NaLi₅YSb₃ (P6₃mc) | HSE06 hybrid DFT | net magnetization 0.00 μB/atom
SrBe₂P₂ (I4/mmm) | r2SCAN meta-GGA | net magnetization 0.00 μB/atom
Co₃MnS₈ (R3̄) | r2SCAN meta-GGA | net magnetization 0.67 μB/atom
RbPb₂Br₅ (I4/mcm) | r²SCAN+rVV10 | net magnetization 0.00 μB/atom
LiSrNbS₄ (I4̄) | GGA-PBE | net magnetization 0.00 μB/atom
Si₂B₇N₉ (R3m) | GGA-PBE | net magnetization 0.00 μB/atom
MnSe (R32) | GGA-PBE | net magnetization 0.00 μB/atom
CuBS2 (Pna21) | r2SCAN meta-GGA | net magnetization 0.00 μB/atom